| Crystal | Symmetry | Theory | Remark | Energy of mixing from CaAg2SiSe4 and CaAg2SiS4 in the I222 structure [meV/atom] |
|---|---|---|---|---|
| CaAg2SiSe3S | No. 1 | DFT (r2SCAN) | doubtful: the cell and its end members may not have kept one structure | 0.084 |